First-principles data

Within HSE06, Sr3CrN4 in Pnma is found to have a calculated Eg^dir of 2.68 eV and a calculated band gap including spin-orbit coupling of 2.68 eV.

KGe5Br11 in C2/m was studied in r²SCAN+rVV10, where its mean net atomic charge of K from Bader analysis equals 0.88 e, its mean net atomic charge of Ge from Bader analysis equals 1.01 e and its mean net atomic charge of Br from Bader analysis equals -0.54 e.

Within r2SCAN, Li2Cd5O5 in C2/m is found to have an ε2^inter(0.5 eV) of 2.4, an ε2^inter(0.75 eV) of 4.5, an ε2^inter(1 eV) of 5.4, an ε2^inter(1.25 eV) of 6.3, an ε2^inter(1.5 eV) of 2.5 and an ε2^inter(2 eV) of 1.3.

V2Fe4GeSi in P4/mmm was studied in r2SCAN, where its largest sphere-integrated spin magnetisation equals 1.64 μB and its energy change from the most favourable altermagnetic order to the most favourable competing order equals -78 meV per magnetic atom.

Hf2CoB2 in Cmmm was studied in r2SCAN, where its R at λ = 450 nm equals 46 %, its R at λ = 550 nm equals 42 %, its R at λ = 633 nm equals 41 % and its R at λ = 650 nm equals 41 %.

Within r²SCAN+rVV10, RbK2TlBr4 in P2/m is found to have a me* (DOS) of 0.69 mₑ, an effective conduction band density of states (300 K) of 1.4e+19 per cm³, an E_CB2 − E_CB1 of 0.75 eV, a mh* of 3.2 mₑ, a density-of-states mass md* for holes of 4.4 mₑ and an effective valence band density of states (300 K) of 2.4e+20 per cm³.

Yb6Cl13 in C2/c was studied in r2SCAN, where its number of 5d electrons per ytterbium atom in filled states equals 0.9, its Yb 5d-band center vs. EF (occupied states) equals -5.77 eV, its number of 4f electrons per ytterbium atom in filled states equals 13.8, its Yb 4f-band center vs. EF (occupied states) equals -0.37 eV, its number of 3p electrons per chlorine atom in filled states equals 5.4 and its Cl 3p-band center vs. EF (occupied states) equals -5.33 eV.

NaInUCl6 in P-31c was studied in r²SCAN+U shifted to the HSE06 gap, where its refractive index perpendicular to the c axis at 589 nm equals 1.81 and its n (E ∥ c, λ = 589 nm) equals 1.82.

Within r2SCAN, CuAu6Al in Cmmm is found to have a volume of 16.5 Å³/atom.

Y2NiPd in Pmc21 was studied in r2SCAN, where its D(EF) equals 0.71 per eV per atom.

Within HSE06, Li2Cu2TiTe4 in C2/m is found to have a calculated electronic band gap of 0.00 eV.

Within r2SCAN, CaBi2NbO8 in Cmmm is found to have a mean net atomic charge of Ca from Bader analysis of 1.62 e, a mean net atomic charge of Bi from Bader analysis of 2.44 e, a mean net atomic charge of Nb from Bader analysis of 2.87 e and a mean net atomic charge of O from Bader analysis of -1.17 e.

Sr2RhPdAl6 in R-3m was studied in r2SCAN, where its closest Rh–Al contact distance equals 2.41 Å, its closest Pd–Al contact distance equals 2.53 Å and its closest Sr–Al contact distance equals 3.44 Å.

Within r2SCAN, Ba2PbCeO6 in P21/c is found to have a mean net atomic charge of Ba from Bader analysis of 1.59 e, a mean net atomic charge of Pb from Bader analysis of 2.10 e, a mean net atomic charge of Ce from Bader analysis of 2.31 e and a mean net atomic charge of O from Bader analysis of -1.27 e.

Nb6MoRh in Pm-3 was studied in r2SCAN, where its small-sphere absorption in water over the 400–700 nm range equals 9.9 μm²/μm³ and its small-sphere absorption in water over the 700–1350 nm range equals 2.8 μm²/μm³.

Within r2SCAN, Sc6BiP4 in Cmcm is found to have a Sc 3d partial density of states at the Fermi level per eV per Sc atom of 0.53, a Bi 6s partial density of states at the Fermi level per eV per Bi atom of 0.003, a Bi 6p partial density of states at the Fermi level per eV per Bi atom of 0.070 and a P 3p partial density of states at the Fermi level per eV per P atom of 0.046.